Formula, Space group, Method, Result
Cs3Au2Br7, I4/mmm, r2SCAN+rVV10, "plasma frequency ωp 2.74 eV; square root of the mean-square Fermi velocity 8.62 ×10⁵ m/s; ρ0 × λ 56.7 ×10⁻¹⁶ Ω m²; smallest principal plasma frequency 0.19 eV; ωp,max 3.35 eV; ρ × λ (best axis) 37.9 ×10⁻¹⁶ Ω m²"
Zr2AlGe3, Amm2, r2SCAN, "plasma frequency ωp 3.50 eV; square root of the mean-square Fermi velocity 5.78 ×10⁵ m/s; ρ0 × λ 24.9 ×10⁻¹⁶ Ω m²; smallest principal plasma frequency 2.64 eV; ωp,max 4.53 eV; ρ × λ (best axis) 16.1 ×10⁻¹⁶ Ω m²"
Y5Cu4Al, P4/mmm, r2SCAN, "plasma frequency ωp 3.87 eV; square root of the mean-square Fermi velocity 4.32 ×10⁵ m/s; ρ0 × λ 15.7 ×10⁻¹⁶ Ω m²; smallest principal plasma frequency 3.12 eV; ωp,max 4.19 eV; ρ × λ (best axis) 13.6 ×10⁻¹⁶ Ω m²"
Rh5Ir, Amm2, r2SCAN, "plasma frequency ωp 7.13 eV; square root of the mean-square Fermi velocity 4.27 ×10⁵ m/s; ρ0 × λ 4.44 ×10⁻¹⁶ Ω m²; smallest principal plasma frequency 6.33 eV; ωp,max 7.91 eV; ρ × λ (best axis) 3.42 ×10⁻¹⁶ Ω m²"
GdPdSb, P63mc, r2SCAN, "plasma frequency ωp 1.14 eV; square root of the mean-square Fermi velocity 3.20 ×10⁵ m/s; ρ0 × λ 157 ×10⁻¹⁶ Ω m²; smallest principal plasma frequency 0.93 eV; ωp,max 1.24 eV; ρ × λ (best axis) 151 ×10⁻¹⁶ Ω m²"
LaYIn4, F-43m, r2SCAN, plasma frequency ωp 3.34 eV; square root of the mean-square Fermi velocity 4.99 ×10⁵ m/s; ρ0 × λ 24.5 ×10⁻¹⁶ Ω m²
Ba2Pd4CuSn3, P-4m2, r2SCAN, "plasma frequency ωp 4.34 eV; square root of the mean-square Fermi velocity 5.78 ×10⁵ m/s; ρ0 × λ 15.4 ×10⁻¹⁶ Ω m²; smallest principal plasma frequency 2.98 eV; ωp,max 4.88 eV; ρ × λ (best axis) 12.1 ×10⁻¹⁶ Ω m²"
Cr7Se8, C2/m, r2SCAN, "plasma frequency ωp 1.84 eV; square root of the mean-square Fermi velocity 2.63 ×10⁵ m/s; ρ0 × λ 42.8 ×10⁻¹⁶ Ω m²; smallest principal plasma frequency 1.62 eV; ωp,max 2.13 eV; ρ × λ (best axis) 32.9 ×10⁻¹⁶ Ω m²"